With DFT-HSE06, we obtain for a Lu-on-Hf substitution paired with a Ti-on-Hf substitution (Lu_Hf–Ti_Hf) in monoclinic hafnium dioxide in P21/c, monoclinic (charge +2, spin 3/2, about C1 symmetry, nucleus: Ti with 7 O at 1.83 to 2.21 Å, part of the defect, 2.12 Å from the atom with the most spin) a spin-up minus spin-down electron count in the atom's Voronoi cell of -0.057 electrons, a l = 0 projected spin population in the atom's PAW sphere of -0.003 electrons, an atomic p spin population ρ_p (PAW sphere) of -0.005 electrons and a d-projected spin magnetization within the atom's PAW sphere of -0.055 electrons.